{"compound": "non-crystalline In-Ga oxide of metal composition In:Ga = 2:1", "system": "In atom (bonded to 5 O at 2.04 to 2.21 Å), pristine, quenched model 6", "method": "r²SCAN", "remark": "such values missed their lab check, which had only other elements; a learned potential made the glass", "¹¹⁵In nuclear quadrupole coupling constant (C_Q) [MHz]": 236, "η (EFG)": 0.58}